| crystal | space group | case | method | remark | largest screened d-shell local moment in the paramagnetic phase [μ_B] | largest instantaneous d-shell moment m_inst [μ_B] |
|---|---|---|---|---|---|---|
| FeB | Cmcm | Li substituting for Fe, 1 in 12 | PBEsol+DMFT | - | 0.959 | 1.920 |
| V2NbMoTe8 | #25 | neutral H_i, 24 atoms per supercell | PBEsol+DMFT | - | 0.823 | 2.034 |
| TiBr2 | #12 | nanosheet, 1 monolayer | PBEsol+DMFT | - | 0.277 | 1.615 |
| LaNiO3 | #167 | Br_O, 1-in-24 replacement | PBEsol+DMFT | doubtful: the cells may differ in a second way, such as a distortion that only some of them made, so their differences needn't come from the stated change | 1.172 | 1.562 |